Simulation summary

* α-Al2O3 (#167), arsenic-for-aluminum substitution, charge -1, spin 1/2, about C3 symmetry, nucleus: Al with 6 O at 1.89 to 1.95 Å, 3.11 Å from the atom with the most spin: DD-PBE0 on HSE06 geometries quadrupole coupling eQVzz/h of ²⁷Al 1.91 MHz, net spin on the atom (in its Voronoi cell) -0.001 electrons